Computed values

compound, space group, case, method, remark, electron affinity (EA) [eV]
Zr3S2Se4, -, "neutral zirconium vacancy defect (VZr) (next to 4 S and 2 Se) in a sheet, 27-site supercell", HSE06 hybrid DFT, doubtful, 4.55
WMoSSe3, Pmc21, "sheet, 3 layers", HSE06+D3, doubtful, 4.33
LiMgBN2, I-4m2, "(100) facet, 15.1 Å slab", GGA-PBEsol, -, 2.32
SrO4Cl2, -, "neutral oxygen vacancy defect (VO) in a sheet, 28-site supercell", SCAN, doubtful, 2.10
Sr2Sn, -, "(001) film, about 10 Å thick, with Ba for the outermost Sr", GGA-PBEsol, -, 2.11
SbPS4, C222_1, "(110) facet, 5.4 Å slab", HISS+SOC, -, 3.38
RbZnP, P63/mmc, "(11-20) surface, 4.1 Å film", optPBE-vdW, -, 2.02
InSbS2Se, P2_1/m, "ultrathin sheet, 1L", HSEsol, -, 4.09
Pb3S2I2, -, "(110)-oriented film, slab thickness of about 12 Å, indexed in the ordered cell, Pb atoms nearest the surface replaced with Ge", GGA-PBEsol, -, 3.96
SnGe3S2Se2, R3m, "(11-20) facet, 5.9 Å slab", DFT-LDA, -, 4.18
post-perovskite MgGeO3, Cmcm, "(110) surface, 5.4 Å film", GGA-PBEsol, -, 3.78
Bi2O2S, Pnnm, "(001) facet, 7.6 Å slab", HISS, -, 2.91